Simulation summary

We ran PBE+D3(BJ) on a (100)-oriented Be2CaGe2 surface [P4/nmm] (film 8.1 angstroms in thickness) and found that its E_vac − E_F is 3.88 eV.
When a (110) film of IrAl (about 11 Å thick, with W for the outermost Al) is calculated with r²SCAN, the E_vac − E_F is 4.96 eV.
When Ga4YTb [P6/mmm] is calculated with GGA-PBEsol, the a-axis lattice constant is 4.176 angstrom and the lattice parameter c is 8.024 angstrom.
We ran GGA-PBE on a (11-20)-oriented GeSnSTe surface [R3m] (film 6.3 angstroms in thickness) and found that its calculated bandgap is 0.60 eV.